a-SiBCN containing 8 at.% H (Si28B24N54C8H10 cell), reaction Si-C + H2 → Si-H + H-C of one molecule with one Si-C bond, one typical bond, r = 1.96 Å, θ(Si–C–X) = 80°/108°/134°, nearest neighbors of attacked Si: 3 N and 1 C, of leaving C: 1 B and 3 Si; r2SCAN on r2SCAN+rVV10 geometries (remark: not checked against measurements; the glass is a bond-switching model; this glass's gap and easiest reactions may be those of defects); relative energy ΔE of the reactant complex (free gas + empty glass = 0) 2.67 eV
amorphous HfO2 with 6.7 OH per nm², ethanol adsorbed, 1.19 nm² cell, gas at 10 Pa; transition-state theory on HSE06-D3(BJ)//r2SCAN+rVV10 (remark: not checked against measurements; one patch of a glass that a learned potential made); common logarithm of the fraction of sites occupied by the intact molecule at equilibrium at 250 °C, disregarding reactions -2.8
amorphous indium-zinc oxide (1:5 In:Zn), O atom (bonded to 1 In and 3 Zn; 3.54 Å from the defect) at interstitial H (charge +1; as a hydroxyl; nearest metals Zn at 2.4 Å, In at 2.8 Å, Zn at 2.8 Å, Zn at 2.8 Å and In at 2.9 Å); r2SCAN meta-GGA (remark: not checked against measurements; a learned potential made the glass; includes a lasting rearrangement of the glass; without the cell's charged background, about 0.2 eV higher per unit of positive charge; with the core hole its sign may differ); ΔEB(O 1s, initial state) with respect to the pristine-film O average 0.24 eV; initial-state oxygen 1s core-electron binding energy minus that of the same atom without the defect 0.07 eV
an isolated pair of neutral Be and Ni atoms, lowest electronic state found; scalar-relativistic r2SCAN; energy gap between the two lowest electronic configurations found at 1.5 Å 0.88 eV; energy gap between the two lowest electronic configurations found at 1.6 Å 0.49 eV
polar orthorhombic (Pca21) Hf0.5Zr0.5O2 with Ce on 6.25% of the cation sites, (111) film, εxx = εyy = +2%, single SQS cell (Hf15Zr15Ce2O64); r2SCAN+rVV10; effective coordination number of Ce 6.6; mean bond length of cerium atoms 2.274 angstrom; effective coordination number of Hf 6.7; mean bond length of hafnium atoms 2.146 angstrom; effective coordination number of Zr 6.6; mean bond length of zirconium atoms 2.155 angstrom
Cu3Au-type HfRh3, (001) single crystal, in-plane transport perpendicular to [100], fully diffuse surface scattering (p = 0); r2SCAN + a Boltzmann size-effect model (remark: not checked against measurements; its bulk resistivity comes from a calculation that missed its lab check); ρ(295 K) of a square wire, w = h = 5 nm 23.8 micro-ohm cm; ρ(295 K) of a square wire, w = h = 10 nm 17.6 micro-ohm cm; ρ(295 K) of a square wire, w = h = 20 nm 14.4 micro-ohm cm
beta-Ga2O3 (C2/m), N on O's site next to a vacancy of O, in the lowest form on its migration path; r2SCAN meta-GGA (remark: a rival form or path lies close; not checked against measurements); charge-state -1 relaxation volume, Fermi level pinned to the valence band edge 0.9 Å3; relaxation volume for q = -1, EF at the CBM -6.3 Å3
RuAl (Pm-3m), randomly placed Ru atoms on Al sites, 11.8 per 100 lattice sites, or 24% of the Al sites; r2SCAN on PBEsol geometries (remark: run without spin, though such a defect may be magnetic); DOS at EF 0.73 states/(eV atom)